Simulation summary

ordered Hg0.5Cd0.5Se0.5Te0.5 (I-4m2) by GGA-PBEsol => relative energy E_rel (reference: Pmm2 ordering) -1.433 meV per atom
ordered NbAs0.25P0.75 (Cm) by GGA-PBEsol => relative energy E_rel (reference: Pmm2 ordering) 4.696 meV per atom
ordered WS1.5Se0.5 (P2_1/m) by PET-OMat-S+D3(BJ) (machine-learned potential) => relative energy E_rel (reference: Pmm2 ordering) -0.948 meV per atom
GaAlPBi (Pm) by MS2 (remark: doubtful: it includes the strain energy of another functional's geometry) => relative energy E_rel (reference: Pmm2 ordering) 18.65 meV per atom
Ga4PAs3 (Amm2) by GGA-PBE => relative energy E_rel (reference: Pmm2 ordering) 2.111 meV per atom
ordered W0.75Mo0.25Se2 (P6_3/mmc) by LAK (remark: doubtful: it includes the strain energy of another functional's geometry) => relative energy E_rel (reference: Pmm2 ordering) -0.594 meV per atom
TlGaPAs (Ima2) by PBEsol+D3 (remark: doubtful: it includes the strain energy of another functional's geometry) => relative energy E_rel (reference: Pmm2 ordering) 0.605 meV per atom
ordered BaHf0.5Ti0.5O3 (P4/mmm) by DFT-LDA (remark: doubtful: the cells may differ in a second way, such as a distortion that only some of them made, so their differences needn't come from the stated change) => relative energy E_rel (reference: Pmm2 ordering) 0.718 meV per atom
ordered PbS0.25Se0.75 (Imma) by r²SCAN (remark: doubtful: the cells may differ in a second way, such as a distortion that only some of them made, so their differences needn't come from the stated change) => relative energy E_rel (reference: Pmm2 ordering) -0.656 meV per atom
ordered In0.75Al0.25P0.5As0.5 (Amm2), Amm2 order with 42% unlike pairs by r²SCAN => relative energy E_rel (reference: Pmm2 ordering) 6.989 meV per atom
ordered PbS0.25Se0.25Te0.5 (Fmmm) by AM05 (remark: doubtful: it includes the strain energy of another functional's geometry) => relative energy E_rel (reference: Pmm2 ordering) -1.948 meV per atom
ordered In0.25Ga0.25Al0.5N (Pm) by r²SCAN => relative energy E_rel (reference: Pmm2 ordering) 0.834 meV per atom